| Crystal | Symmetry | System | Functional | Remark | Result | experimental value |
|---|---|---|---|---|---|---|
| aluminum antimonide (110) deposited on chromium disilicide (10-10) | - | - | r2SCAN+rVV10 | - | minimum distance across the interface d_min 2.60 Å | - |
| Ti6O (0001)/indium fluoride (0001) contact | - | - | r2SCAN+rVV10 with HSE06 band edges | this method failed a lab check: a barrier's change between two metals on one substrate | Schottky barrier Φn 0.957 eV; Schottky barrier Φp 5.48 eV | - |
| Fm-3m Li2S(111) on C2/c SrAl4O7(100) | - | - | r2SCAN+rVV10 | - | W_sep 0.841 J/m²; minimum distance across the interface d_min 1.81 Å; interfacial dipole energy 0.714 eV | - |
| SrBi2O4 (100) deposited on rhombohedral germanium telluride (11-20) | - | - | r2SCAN+rVV10 | - | W_sep 0.321 J/m²; minimum distance across the interface d_min 3.57 Å; interfacial dipole energy -0.329 eV | - |
| Fm-3m LiCl(100) on Fm-3m Rb2TeCl6(100) | - | - | r2SCAN+rVV10 with HSE06 band edges | - | barrier height for holes going from LiCl to Rb2TeCl6 -1.74 eV; barrier height for electrons going from Rb2TeCl6 to LiCl 3.08 eV | - |
| Mg3Ca on amorphous Al2O3 | - | - | r2SCAN with HSE06 band edges | a learned potential made the glass; doubtful | Schottky barrier Φp 5.04 eV | - |
| silver (111) deposited on palladium (111), coincidence cell 4 | - | - | r2SCAN+rVV10 | - | W_sep 3.34 J/m²; minimum distance across the interface d_min 2.81 Å; Φ(Ag) − Φ(Pd) -0.575 eV | - |
| Fm-3m LiCl(100) on F-43m CuI(110) | - | - | r2SCAN+rVV10 | - | W_sep 0.165 J/m²; minimum distance across the interface d_min 3.33 Å; interfacial dipole energy -0.0519 eV | - |
| titanium aluminum oxide (Ti4Al2O) | P-3m1 | - | DFT-r2SCAN | - | net magnetization 0.00 μB/atom | - |
| PbHg3CdZn4Sn3O16 | P1 | (1-10) surface | DFT-r2SCAN | - | E_surf 0.90 J/m² | - |
| Pd3Sn (111) deposited on boron arsenide (111)A, coincidence cell 3 | - | - | r2SCAN+rVV10 | - | minimum distance across the interface d_min 2.13 Å; interfacial dipole energy 0.513 eV | - |
| Zn2SiO5 | Imm2 | - | TASK | - | calculated energy difference ΔEg between the smallest direct and fundamental band gaps in TASK 0.04 eV | - |
| P63/mmc Ti(0001) on F-43m BN(111)B, fit 2 | - | - | r2SCAN+rVV10 | - | minimum distance across the interface d_min 2.06 Å; interfacial dipole energy -0.902 eV | - |
| Pm-3m LaZn(110) on P63mc AlN(11-20) | - | - | r2SCAN+rVV10 | - | minimum distance across the interface d_min 2.18 Å; interfacial dipole energy -0.787 eV | - |
| a-Al2O3 covered by CaW | - | - | DFT-r2SCAN | a learned potential made the glass | work function of the metal surface exposed by separating the interface 2.81 eV; unrelaxed W_sep 2.63 J/m² | - |
| Yb3Ge5–germanium (111) interface | - | - | r2SCAN with HSE06 band edges | - | Schottky barrier Φn 0.283 eV; Schottky barrier Φp 0.369 eV | - |
| cubic copper(I) iodide (110)/niobium iron antimonide (110) heterojunction | - | - | r2SCAN+rVV10 with HSE06 band edges | - | barrier height for holes going from CuI to NbFeSb -0.431 eV; barrier height for electrons going from NbFeSb to CuI 0.869 eV | - |
| I4/mmm Sr2ZnN2(001) on Ibam Na3AgO2(001) | - | - | r2SCAN+rVV10 | - | W_sep 1.14 J/m²; minimum distance across the interface d_min 2.24 Å; interfacial dipole energy 1.46 eV | - |
| sodium chloride (100)/cesium germanium iodide (11-20) heterojunction | - | - | r2SCAN+rVV10 with HSE06 band edges | - | barrier height for holes going from NaCl to CsGeI3 -2.33 eV; barrier height for electrons going from CsGeI3 to NaCl 3.29 eV | - |
| Ti2GaN | P63/mmc | (10-11) surface | DFT-r2SCAN | - | E_surf 2.01 J/m² | - |
| sodium chloride (100) deposited on calcium sulfide (100), coincidence cell 2 | - | - | r2SCAN+rVV10 | - | W_sep 0.238 J/m²; minimum distance across the interface d_min 3.02 Å; interfacial dipole energy -0.142 eV | - |
| anatase titanium(IV) oxide | - | - | DFT-r2SCAN | - | density ρ 3.88 g/cc; energy relative to competing phases -151 meV per atom; atomisation energy per atom 6.78 eV per atom | density 3.84 g/cm³ (anatase, specific gravity), cohesive energy 6.5625 eV per atom (anatase, 0 K) |
| copper aluminum disulfide (110)/beryllium selenide (110) heterojunction | - | - | r2SCAN+rVV10 with HSE06 band edges | - | barrier height for holes going from CuAlS2 to BeSe 0.0805 eV | - |
| Rh2Si–InGaAs2 (110) interface | - | - | r2SCAN with HSE06 band edges | this method failed a lab check: a barrier's change between two contacts on one III–V crystal; this method failed a lab check: a barrier's change between two nitrides or other such compounds on Si or Ge | Schottky barrier Φn -0.203 eV; Schottky barrier Φp 0.722 eV | - |
| zinc–zinc sulfide (001) interface | - | - | r2SCAN with HSE06 band edges | this method failed a lab check: a barrier's change between two contacts on one III–V crystal; this method failed a lab check: a barrier's change between two nitrides or other such compounds on Si or Ge | Schottky barrier Φn 1.20 eV; Schottky barrier Φp 2.16 eV | - |
| Mo0.5W0.5Se2/MoSSe heterobilayer | - | - | r2SCAN+rVV10 | - | interface binding energy 17.5 meV/Å^2; interlayer separation 3.54 Å; interface dipole potential step 0.0135 eV | - |
| iridium (001) coating on TiO2-terminated barium titanate (001) (cubic perovskite structure) | - | - | r2SCAN+rVV10 | - | interface spacing 1.80 Å | - |
| PrPt2 (111) deposited on lithium arsenide (0001) | - | - | r2SCAN+rVV10 | - | minimum distance across the interface d_min 2.40 Å; interfacial dipole energy 1.04 eV | - |
| silicon carbide (110) (F-43m) deposited on Ba2ZrO4 (001) | - | - | r2SCAN+rVV10 | - | W_sep 1.38 J/m²; minimum distance across the interface d_min 1.72 Å; interfacial dipole energy 4.66 eV | - |
| Fd-3m Si(111) on F-43m BAs(110) | - | - | r2SCAN+rVV10 | - | minimum distance across the interface d_min 2.05 Å | - |
| cobalt disilicide–cadmium selenide (000-1) interface | - | - | r2SCAN with HSE06 band edges | this method failed a lab check: a barrier's change between two contacts on one III–V crystal; this method failed a lab check: a barrier's change between two nitrides or other such compounds on Si or Ge | Schottky barrier Φn -0.167 eV; Schottky barrier Φp 1.58 eV | - |
| aluminum (100)/AgScO2 (01-12) contact | - | - | r2SCAN+rVV10 with HSE06 band edges | this method failed a lab check: a barrier's change between two metals on one substrate | Schottky barrier Φn 0.714 eV; Schottky barrier Φp 2.81 eV | - |